Computed values

trigonal PmGd2N3 [P-3m1] / HSE06 (remark: 4f levels left out) / calculated band gap: 0.18 eV
cubic Cs3AlH6 [Fm-3m] / HSE06 / calculated band gap: 3.43 eV
orthorhombic Mg2Pd8Sb [Immm] / r2SCAN / calculated band gap: 0.00 eV
Ca2Rh3IrGa4 [P-4m2] / r2SCAN / calculated band gap: 0.00 eV
triclinic Mn2WSe4 [P1] / HSE06 / calculated band gap: 0.12 eV
orthorhombic magnesium selenate [Cmce] / r2SCAN / calculated band gap: 3.96 eV
trigonal LiTlNpCl6 [P-31c] / r2SCAN+U / calculated band gap: 2.24 eV
monoclinic Rb3CeDy2S6 [C2/m] / HSE06 (remark: 4f levels left out) / calculated band gap: 2.95 eV
C13H16N4O2 [P21212] / HSE06 / calculated band gap: 4.96 eV
triclinic tungsten tetrachloride [P-1] / HSE06 / calculated band gap: 1.16 eV
orthorhombic RuOBr2 [Immm] / r2SCAN+rVV10 / calculated band gap: 0.75 eV
monoclinic Cs2ZrBr4Cl2 [C2/m] / HSE06 / calculated band gap: 3.97 eV
trigonal Cs3KTl2H6 [P-3m1] / HSE06 / calculated band gap: 2.06 eV
rhombohedral K2Sr(SeO4)2 [R-3m] / HSE06 / calculated band gap: 6.05 eV
orthorhombic RbAgThSe3 [Cmcm] / HSE06 / calculated band gap: 2.77 eV
K2HI2O6Cl [Pca21] / r2SCAN / calculated band gap: 3.54 eV
orthorhombic LiLa2HfS5 [Cmc2_1] / HSE06 / calculated band gap: 0.00 eV
V2Te3Se [Pm] / HSE06 / calculated band gap: 0.00 eV
cubic NdCu6O8Cl [Fm-3m] / HSE06 (remark: 4f levels left out) / calculated band gap: 0.00 eV
monoclinic V5Ru2 [C2/m] / r2SCAN / calculated band gap: 0.00 eV
monoclinic Tl2CdUBr8 [P2/m] / HSE06 / calculated band gap: 2.73 eV
orthorhombic SrAs2 [Imma] / r2SCAN+rVV10 / calculated band gap: 0.00 eV
monoclinic In2RuI8 [C2/m] / HSE06 / calculated band gap: 1.99 eV
tetragonal MoFeNi6 [P4/mmm] / r2SCAN / calculated band gap: 0.00 eV
ZrNi5Si [P4/mmm] / HSE06 / calculated band gap: 0.00 eV
NaIn2WF8 [C2/m] / HSE06 / calculated band gap: 0.89 eV
orthorhombic KCuZrF7 [Cmcm] / r2SCAN+U / calculated band gap: 3.26 eV
NiV(BO3)2 [P-1] / HSE06 / calculated band gap: 2.85 eV
CrNb2Se4 [C2/m] / HSE06 / calculated band gap: 0.00 eV
La4B2CI5 [C2/m] / HSE06 / calculated band gap: 0.00 eV
triclinic C32H36N2 [P-1] / HSE06 / calculated band gap: 2.13 eV
HoRuGa3 [Pm-3m] / r2SCAN (remark: 4f levels left out) / calculated band gap: 0.00 eV